crystal, symmetry, theory, result
Cd2(BO3)F, Pnma, r2SCAN+SOC, valence spin splitting 0.00 meV; valence spin splitting coefficient α 0.00 eV Å; conduction spin splitting 0.00 meV; conduction spin splitting coefficient α 0.00 eV Å
ordered K0.5Li0.5NdMo2O8, No. 15, r²SCAN, field gradient Vzz (K) -2.52 ×10²¹ V/m²; field gradient's asymmetry (K) 0.53; quadrupole coupling size (K) 3.67 MHz; highest NQR line (K) 1.92 MHz; field gradient Vzz (Li) 0.15 ×10²¹ V/m²; field gradient's asymmetry (Li) 0.28
Ca2Ni2P, No. 15, r²SCAN, reflectance (450 nm) 42 %; reflectance (550 nm) 49 %; reflectance (633 nm) 50 %; reflectance (650 nm) 50 %
EuAl2As2O7, No. 155, r²SCAN, volume 15.3 Å³/atom